Q: What does HSE give for a nanosheet of monoclinic SnGeS2Se2 in No. 11 (2 layers thick)?
A: The calculated min. direct gap is 1.162 eV and the directionally averaged hole effective mass (harmonic mean) is 0.439 mₑ.

Q: What does BLYP give for Ca2WO5 in C2 (remark: doubtful)?
A: The directionally averaged hole effective mass (harmonic mean) is 2.333 mₑ.

Q: What does LDA give for the monoclinic CdZn3S2Se2 (010) surface in No. 8 (5.9 Å thin film)?
A: The ionization potential is 5.93 eV.

Q: What does HSE give for the trigonal MgPb2SSe2 (11-20) surface in No. 156 (6.1 Å thin film)?
A: The surface formation energy is 0.46 J m⁻².

Q: What does GGA-PBEsol give for the monoclinic AuTe2Cl (010) surface in No. 8 (6.0 Å thin film)?
A: The WF is 5.16 eV.

Q: What does r²SCAN give for the tetragonal LaBiO2Te (100) surface in No. 107 (4.0 Å thin film)?
A: The electron affinity (EA) is 2.67 eV.

Task: estimate the GGA-PBEsol result for monoclinic Cu2CdSiTe3S in No. 7.
Answer: formation energy per atom -0.20 eV per atom

Q: What does r²SCAN give for Re substituting for Hf in rock-salt HfN in Fm-3m (1 in 16)?
A: The mean density of states in a window of roughly ±0.4 eV centred on EF is 0.301 states/eV per atom.